Calculated properties

We ran r2SCAN+rVV10 shifted to the HSE06 gap on monoclinic NpO2Cl [P2_1/m, No. 11] and found that its long-wavelength refractive index is 2.18, its electronic part of the relative permittivity (ε_el) is 4.75, its index of refraction at 589 nm is 2.29, its long-wavelength Δn is 0.194, its birefringence at 589 nm is 0.230 and its Abbe number V_d is 13.
When orthorhombic GaY2As [Cmcm, No. 63] is calculated with DFT (r2SCAN), the C11 is 131 GPa, the C12 is 45.5 GPa, the C13 is 51.1 GPa, the C22 is 137 GPa, the C23 is 33.6 GPa and the C33 is 144 GPa.